1. Ca2O8Sn3 (No. 186): r2SCAN vibrational free energy (50 K) 65 meV/atom, vibrational free energy (100 K) 64 meV/atom, vibrational free energy (200 K) 55 meV/atom, vibrational free energy (298 K) 39 meV/atom, vibrational free energy (600 K) -47 meV/atom, vibrational free energy (1000 K) -216 meV/atom
2. ClCrO (No. 59): r2SCAN+U+rVV10 and HSE06 strongest infrared line 524 cm-1, strongest infrared line's intensity 798 km/mol, total infrared intensity 1535 km/mol, highest polar longitudinal frequency 699 cm-1
3. ordered GeTe0.5Se0.5 (No. 160), evaluated at temperature T = 600 K: r2SCAN+rVV10 frequency below which heat is carried in 100 nm grains (50%) 54 cm-1, frequency below which heat is carried in 100 nm grains (90%) 88 cm-1
4. Ca3Ge2P4 (No. 14): HSE06 + SOC undoped Seebeck coefficient (best conducting, 900 K) -411 μV/K, undoped Seebeck coefficient (second, 900 K) -192 μV/K, undoped Seebeck coefficient (third, 900 K) 302 μV/K
5. CdO7P2Rb2 (No. 14): r2SCAN highest polar longitudinal frequency 1212 cm-1
6. BBa2FN2 (No. 62), mobile holes (h⁺): HSE06 + SOC Seebeck coefficient at 900 K (doping 1e+18 per cm³) 771 μV/K, Seebeck coefficient at 900 K (doping 1e+19 per cm³) 572 μV/K, Seebeck coefficient at 900 K (doping 1e+20 per cm³) 376 μV/K, Seebeck coefficient at 900 K (doping 1e+21 per cm³) 188 μV/K
7. melilite-type Ca2O7Si2Zn, negative charge carriers (e⁻): HSE06 + SOC highest power factor over relaxation time (300 K) 2.9 ×10¹⁰ W/(m K² s), highest power factor over relaxation time (600 K) 7.8 ×10¹⁰ W/(m K² s), highest power factor over relaxation time (900 K) 14 ×10¹⁰ W/(m K² s)
8. Be2Si2As3P (C2): HSE06 + SOC undoped Seebeck coefficient with scattering by density of states (900 K) -132 μV/K
9. Ba2BiNdO6 (No. 12): r2SCAN electronic permittivity 4.47, ionic permittivity 19.0, refractive index 2.11, birefringence 0.024, reflectance below the gap 0.128, electronic polarisability 21.4 Å³ per formula unit
10. GeP3 (R-3m), holes: HSE06 + SOC Seebeck coefficient at 900 K (doping 1e+18 per cm³) 8 μV/K, Seebeck coefficient at 900 K (doping 1e+19 per cm³) 8 μV/K, Seebeck coefficient at 900 K (doping 1e+20 per cm³) 8 μV/K, Seebeck coefficient at 900 K (doping 1e+21 per cm³) 6 μV/K
11. B2O4Zn (No. 15), evaluated at temperature T = 300 K: r2SCAN frequency below which heat is carried in 100 nm grains (50%) 202 cm-1, frequency below which heat is carried in 100 nm grains (90%) 573 cm-1
12. marcasite FeS2 (No. 58), negative charge carriers (e⁻): HSE06 + SOC Seebeck coefficient at 600 K (doping 1e+18 per cm³) -631 μV/K, Seebeck coefficient at 600 K (doping 1e+19 per cm³) -433 μV/K, Seebeck coefficient at 600 K (doping 1e+20 per cm³) -243 μV/K, Seebeck coefficient at 600 K (doping 1e+21 per cm³) -109 μV/K
13. ordered W0.5Mo0.5Se2 (No. 35), mobile holes (h⁺): HSE06 + SOC highest power factor over relaxation time (300 K) 9.7 ×10¹⁰ W/(m K² s), highest power factor over relaxation time (600 K) 25 ×10¹⁰ W/(m K² s), highest power factor over relaxation time (900 K) 39 ×10¹⁰ W/(m K² s)
14. orthorhombic CaZrO3 (Pnma), holes: r2SCAN + SOC Seebeck coefficient at 300 K (doping 1e+18 per cm³) 687 μV/K, Seebeck coefficient at 300 K (doping 1e+19 per cm³) 490 μV/K, Seebeck coefficient at 300 K (doping 1e+20 per cm³) 304 μV/K, Seebeck coefficient at 300 K (doping 1e+21 per cm³) 164 μV/K
15. CoIn3 (P42/mnm), holes: r2SCAN + SOC (remark: The undoped crystal's own electrons and holes change the coefficient by 10 μV/K or more up to 10²¹ per cm³ at 300 K, up to 10²¹ at 600 K and up to 10²¹ at 900 K, and the second set's often at heavier doping and lower temperature too. Those values, of which some even have their sign reversed, hang on the overlap, and on giving electrons and holes the same relaxation time) Seebeck coefficient at 900 K (doping 1e+18 per cm³) -44 μV/K, Seebeck coefficient at 900 K (doping 1e+19 per cm³) -44 μV/K, Seebeck coefficient at 900 K (doping 1e+20 per cm³) -43 μV/K, Seebeck coefficient at 900 K (doping 1e+21 per cm³) -44 μV/K
16. BiCaO5P (No. 2), evaluated at temperature T = 300 K: r2SCAN lattice thermal conductivity 2.7 W/(m K), isotopically pure lattice thermal conductivity 2.7 W/(m K), lattice thermal conductivity in 100 nm grains 2.1 W/(m K), lattice thermal diffusivity 1.3 mm²/s, isochoric heat capacity 2.14 MJ/(m³ K), heat capacity weighted anharmonic linewidth percent of frequency 3.0